First-principles data

Compound & Symmetry & Case & Theory & Remark & Total magnetic moment per atom [μB/atom] \\
\hline
trigonal Mn$_2$NBr & P3m1 & cell parameters taken from Co$_2$NBr & AM05 & - & 0.7 \\
tetragonal Ca$_2$TiMnO$_6$ & P4/mmm & - & GGA-PBE & not the ground state & 0.3 \\